Calculated properties

* MnCN2 (R-3m): the relaxation of a second structure type (r2SCAN) calculated change of the functional's gap to the chalcopyrite form -0.50 eV, change of volume to the chalcopyrite form -30.8 %
* Mg2NF (R-3m, no. 166): the relaxation of a second structure type (r2SCAN) calculated change of the functional's gap to the chalcopyrite form 0.27 eV, change of volume to the chalcopyrite form 21.1 %